Compound  Space group  Case  Theory  Remark  Result
Ba2ZnWO6  Fm-3m  -  r2SCAN meta-GGA  -  calculated density 7.67 g/cm³; ΔE vs. competing phases -17 meV atom⁻¹; atomization energy per atom 5.76 eV atom⁻¹
CaSn4Te5  I4/mmm  -  r2SCAN meta-GGA  -  net magnetic moment μ 0.00 μB per atom
PrMo2Si2C  P4/mmm  -  r2SCAN meta-GGA  -  B0 179 GPa
Sr4Pd3Ge  Amm2  -  r2SCAN meta-GGA  -  net magnetic moment μ 0.00 μB per atom
BiPdS  P213  -  r2SCAN+rVV10  -  net magnetic moment μ 0.00 μB per atom
Ag2MgSiTe4  I-42m  Co incorporated on the Si sublattice (Co(Si))  the study of a defect (r2SCAN+rVV10, along one configuration coordinate)  -  full width at half height of the defect luminescence band at 300 K 0.14 eV
TiNiCu  P4/nmm  (110) facet, slab: large  r2SCAN meta-GGA  -  hydrogen adsorption energy calculated with the r²SCAN functional -0.88 eV
Ba3GeO4  Pmn2_1  -  r2SCAN+rVV10  -  computed Eg 2.81 eV
Zn2SiO4-IV  -  H interstitial defect (H(i))  r2SCAN meta-GGA  may include the filling of a band  binding energy of a single interstitial H atom -1.44 eV
CdBe4Te5  I-4  -  r2SCAN meta-GGA  -  E_form -0.46 eV atom⁻¹
Sc3Hf2Si4  Pnma  -  r2SCAN meta-GGA  -  net magnetic moment μ 0.00 μB per atom
MgNiMnO4  P4_122  -  r2SCAN+U  -  B0 178 GPa
Na2PtSe2  Cmc2_1  (021) facet  r2SCAN+rVV10  -  surface energy per unit area 0.51 J m-2
Na2GeTeO6  P-31c  -  r2SCAN meta-GGA  -  shear modulus G 40 GPa; E 105 GPa
Ag2CdSiTeS3  Cm  -  r2SCAN+rVV10  -  average volume per atom 23.7 Å^3/atom
cubic Ca3AsN  -  (110) facet  r2SCAN meta-GGA  may be polar  surface energy per unit area 1.76 J m-2